Simulation summary

| crystal | symmetry | method | energy difference ΔE (non-polar reference minus polar structure) [meV/atom] |
|---|---|---|---|
| wurtzite InP | - | r²SCAN+rVV10 | 265 |
| trigonal Mo3Te4Se2 | No. 156 | r²SCAN+rVV10 | 68.4 |
| trigonal BaAlSiH | No. 156 | r2SCAN | 104 |
| rhombohedral KIO3 | R3m | r2SCAN | 231 |
| trigonal BaInAs | No. 156 | r²SCAN+rVV10 | 111 |
| wurtzite AlAs | No. 186 | r2SCAN | 322 |
| orthorhombic Ba2LaInTe5 | No. 36 | r²SCAN+rVV10 | 132 |
| trigonal Mg2ZnP2 | No. 156 | r2SCAN | 241 |